Computed values

| formula | symmetry | system | method | result |
|---|---|---|---|---|
| HfTe<sub>5</sub> | #63 | - | r2SCAN+rVV10 | energy of the cheapest swap of two unlike atoms 2.60 eV |
| La<sub>2</sub>Ir | #166 | (0001) slab | r²SCAN | work function 2.59 eV |
| Na<sub>2</sub>AuAs | #63 | - | r²SCAN | volume 22.4 Å³/atom |
| Sc<sub>2</sub>Ga<sub>4</sub>O<sub>9</sub> | #165 | - | r²SCAN | volume 10.3 Å³/atom |
| CaReB4 | Pbam | - | r²SCAN | density 7.24 g/cm³; energy above competing phases -18 meV/atom; cohesive energy 6.18 eV/atom |
| AgCu<sub>2</sub>TaS<sub>4</sub> | #111 | - | DD-r2SCANH with spin-orbit coupling | excess of the least direct gap over the band gap by DD-r2SCANH 0.57 eV |
| Sc<sub>2</sub>GeS<sub>4</sub> | #62 | - | r²SCAN | volume 21.2 Å³/atom |
| TiInB | #187 | - | r²SCAN | states at Fermi level 0.37 per eV per atom |